Calculated properties

1. gaseous Fe(CO)3(NMe3), name: tricarbonyl(trimethylamine)iron: G0W0@ωB97X-D3(BJ)//ωB97X-D3(BJ) (remark: not checked against measurements) binding energy of occupied level 19, counted from the highest, with levels of like energy grouped 17.4 eV, binding energy of occupied level 20, counted from the highest, with levels of like energy grouped 17.9 eV, binding energy of occupied level 21, counted from the highest, with levels of like energy grouped 18.3 eV, binding energy of occupied level 22, counted from the highest, with levels of like energy grouped 20.9 eV, binding energy of occupied level 23, counted from the highest, with levels of like energy grouped 24.0 eV, binding energy of occupied level 24, counted from the highest, with levels of like energy grouped 29.8 eV
2. gaseous Ir(thd)(CO), name: carbonyl(2,2,6,6-tetramethyl-3,5-heptanedionato)iridium: G0W0@ωB97X-D3(BJ)//ωB97X-D3(BJ) (remark: not checked against measurements) binding energy of occupied level 19, counted from the highest, with levels of like energy grouped 15.3 eV, binding energy of occupied level 20, counted from the highest, with levels of like energy grouped 15.4 eV, binding energy of occupied level 21, counted from the highest, with levels of like energy grouped 16.1 eV, binding energy of occupied level 22, counted from the highest, with levels of like energy grouped 16.9 eV, binding energy of occupied level 23, counted from the highest, with levels of like energy grouped 17.0 eV, binding energy of occupied level 24, counted from the highest, with levels of like energy grouped 17.6 eV
3. gaseous PtMe2(cod), name: (1,5-cyclooctadiene)dimethylplatinum: G0W0@ωB97X-D3(BJ)//ωB97X-D3(BJ) (remark: not checked against measurements) binding energy of occupied level 19, counted from the highest, with levels of like energy grouped 17.6 eV, binding energy of occupied level 20, counted from the highest, with levels of like energy grouped 18.5 eV, binding energy of occupied level 21, counted from the highest, with levels of like energy grouped 19.9 eV, binding energy of occupied level 22, counted from the highest, with levels of like energy grouped 20.8 eV, binding energy of occupied level 23, counted from the highest, with levels of like energy grouped 21.9 eV, binding energy of occupied level 24, counted from the highest, with levels of like energy grouped 22.6 eV
4. gaseous B(OiPr)2, name: diisopropoxoboron: G0W0@ωB97X-D3(BJ)//ωB97X-D3(BJ) (remark: not checked against measurements) binding energy of occupied level 19, counted from the highest, with levels of like energy grouped 19.5 eV, binding energy of occupied level 20, counted from the highest, with levels of like energy grouped 20.3 eV, binding energy of occupied level 21, counted from the highest, with levels of like energy grouped 22.7 eV, binding energy of occupied level 22, counted from the highest, with levels of like energy grouped 25.0 eV, binding energy of occupied level 23, counted from the highest, with levels of like energy grouped 31.2 eV, binding energy of occupied level 24, counted from the highest, with levels of like energy grouped 31.9 eV